Simulation summary

GGA-PBEsol gives RuSi2 (Fm-3m) (on the lattice of NiSi2) a DOS(EF) of 0.707 states/eV per atom and a mean Fermi speed of 5.713 10⁵ m/s. r2SCAN meta-GGA predicts that Fe3NiP (Pm-3m, no. 221) has a DOS(EF) of 1.118 states/eV per atom, a spin polarisation in the vicinity of the Fermi level of -71.29 % and a max. atomic spin moment ms of 2.553 μB. DFT-LDA gives Sn2CGe (R3m) a DOS(EF) of 0.165 states/eV per atom and a mean Fermi speed of 6.384 10⁵ m/s. GGA-PBEsol predicts that tetramanganese nitride (Mn4N) (Pm-3m, no. 221) has a DOS(EF) of 1.038 states/eV per atom, a spin polarisation in the vicinity of the Fermi level of 62.93 %, a polycrystalline shear modulus in the Voigt-Reuss-Hill approximation of 158.5 GPa, an isotropic Young's modulus in the Voigt–Reuss–Hill (VRH) scheme of 391.1 GPa, an elastic modulus C11 of 493.6 GPa and an elastic modulus C12 of 120.0 GPa. GGA-PBEsol gives Mg2LiIr3In2 (P-4m2) (on the lattice of Mg2LiNi3In2) a DOS(EF) of 0.239 states/eV per atom. GGA-PBEsol predicts that CoCu2Ti (P4mm, no. 99) (under biaxial strain of +1.5% in the (001) plane) has a DOS(EF) of 0.471 states/eV per atom, a mean Fermi speed of 3.434 10⁵ m/s, an E_strained − E_unstrained of 4.798 meV atom⁻¹ and an avg. in-plane stress (+ = tension) of 4.426 GPa. GGA-PBE gives InGaBi2 (R3m) (on the lattice of InGaSb2) a DOS(EF) of 0.095 states/eV per atom. DFT-LDA gives LaYCF (R3m) a DOS(EF) of 0.395 states/eV per atom and a mean Fermi speed of 4.849 10⁵ m/s.